{"formula": "GdB2O4F", "sg": "P21/c", "case": "(102) surface", "xc": "r2SCAN", "ionization potential [eV]": 6.50}
{"formula": "orthorhombic LaTeI", "sg": "No. 59", "xc": "HSE06", "computed band gap Eg [eV]": 2.72}
{"formula": "monoclinic TiSe₃ (titanium triselenide)", "sg": "No. 11", "case": "(001) slab", "xc": "r2SCAN+D4", "ionization potential [eV]": 5.06}
{"formula": "monoclinic Ba₃Ti₃O₈", "sg": "No. 12", "xc": "r2SCAN+rVV10", "cell volume per atom [A^3/atom]": 13.8}
{"formula": "trigonal TlNb₆Te₈", "sg": "No. 147", "xc": "r2SCAN", "cell volume per atom [A^3/atom]": 24.9}
{"formula": "triclinic Ca₃Al₃N₅", "sg": "No. 2", "xc": "r2SCAN", "cell volume per atom [A^3/atom]": 13.2}
{"formula": "orthorhombic Y₂Co₂Ga", "sg": "No. 71", "case": "treated as non-magnetic", "xc": "r2SCAN", "calculated density [g/cm3]": 6.70, "E_coh [eV atom⁻¹]": 4.37, "density of states at the Fermi level [per eV per atom]": 0.896}
{"formula": "monoclinic CaV₃O₈", "sg": "No. 12", "xc": "harmonic phonons (r2SCAN, with PBEsol+U's Born charges)", "frequency of the lowest-lying optic mode at the Brillouin-zone centre (r²SCAN, imaginary taken as negative) [cm^-1]": 86, "highest zone-centre mode frequency from r²SCAN, neglecting LO–TO splitting [cm^-1]": 975, "r2SCAN frequency of the softest cell-doubling mode (imaginary shown as negative) [cm^-1]": -35, "largest-magnitude imaginary frequency in the r2SCAN phonon spectrum (shown as negative, 0 if none) [cm^-1]": -35, "highest phonon frequency calculated with r2SCAN [cm^-1]": 1007}
{"formula": "orthorhombic NiVTe₂", "sg": "No. 53", "xc": "r2SCAN", "heat of formation [eV atom⁻¹]": -0.41}
{"formula": "cinnabar (mercury sulfide)", "case": "As_S defect", "xc": "r2SCAN+rVV10, against HSE06's band edges", "EC − ED [eV]": 1.47, "acceptor ionization energy ΔEA from the valence band edge [eV]": 0.94, "deepest defect level measured from the nearest band edge [eV]": 0.94, "defect luminescence band maximum [eV]": 0.92, "classical barrier for nonradiative carrier capture [eV]": 0.61}
{"formula": "tetragonal V₅Mn₄Os", "sg": "No. 123", "case": "treated as non-magnetic", "xc": "r2SCAN", "bulk modulus B [GPa]": 271}
{"formula": "cubic Ti₃Cu₂O(100) surface", "sg": "No. 213", "xc": "r2SCAN", "E_vac − EF [eV]": 3.76}
{"formula": "two-layer pseudowollastonite (calcium metasilicate)", "sg": "No. 15", "case": "V_O× defect", "xc": "r2SCAN", "M_tot(with vacancy) − M_tot(pristine) [μ_B]": 0.00}
{"formula": "cubic ScV₂Al₂₀", "sg": "No. 227", "xc": "r2SCAN", "root mean square Fermi velocity [10⁵ m/s]": 3.71, "ħω_p,a [eV]": 2.61, "ωp (E ∥ b) [eV]": 2.61, "plasma frequency for light polarized along c [eV]": 2.61}
{"formula": "Zn2TiO4", "sg": "P4322", "xc": "r2SCAN", "calculated density [g/cm3]": 5.33, "E_compound − E_competing phases [meV/atom]": 12, "E_coh [eV atom⁻¹]": 5.05, "experimental value": "Zn2TiO4 (spinel, Fd-3m): density = 5.33 g/cm³ (X-ray density)"}
{"formula": "monoclinic Ca₂Pt₂Si", "sg": "No. 15", "xc": "r2SCAN", "heat of formation [eV atom⁻¹]": -1.08}
{"formula": "orthorhombic BaMg₂O₃", "sg": "No. 71", "xc": "r2SCAN, Reuss's bound at 300 K", "r2SCAN Reuss-averaged bulk modulus at room temperature [GPa]": 110.0}
{"formula": "cubic CsPaO₃", "sg": "No. 221", "xc": "r2SCAN", "modulus of rigidity [GPa]": 73, "modulus of elasticity [GPa]": 187}
{"formula": "rhombohedral Ba₃Mo₂O₉", "sg": "No. 167", "xc": "a learned potential, on slabs that it relaxed and DFT didn't", "area-weighted surface energy of the Wulff shape (MLIP-relaxed slabs, no DFT relaxation) [J m⁻²]": 0.61, "fractional contribution of the dominant facet family to the Wulff surface area, using MLFF-relaxed rather than DFT-relaxed slabs [%]": 73, "equilibrium morphology flatness from MLFF-optimised slabs without DFT re-optimisation": 1.44, "equilibrium crystal shape (ECS) elongation from MLFF-relaxed slabs without DFT relaxation": 1, "ECS sphericity from MLFF-relaxed slabs without DFT relaxation": 0.874}
{"formula": "Y2Ti2O5S2", "sg": "I4/mmm", "case": "(001) surface", "xc": "r2SCAN", "specific surface energy [J m⁻²]": 0.33}
{"formula": "cubic ordered RbMg₀.₅Zn₀.₅F₃", "sg": "No. 225", "xc": "r2SCAN", "heat of formation [eV atom⁻¹]": -3.18}
{"formula": "ZrTi2", "sg": "P6/mmm", "case": "(21-31) surface", "xc": "LDA", "E_vac − EF [eV]": 3.71}
{"formula": "monoclinic C₄S₆(10-2) surface", "sg": "No. 14", "xc": "r2SCAN+rVV10", "specific surface energy [J m⁻²]": 0.16}
{"formula": "monoclinic LuY₇Ni₄F₃₂", "sg": "No. 8", "xc": "r2SCAN+U", "computed band gap with SOC [eV]": 5.20}